First-principles data

According to GGA-PBEsol, triclinic CaB2SiS6 [P1] has a bulk elastic modulus of 46 GPa.
At the GGA-PBEsol level, Mo3Ir [Pm-3n] (at 2.5 GPa) (remark: without LO-TO splitting) shows a maximum zone-center phonon frequency (no LO-TO splitting) of 292 cm⁻¹.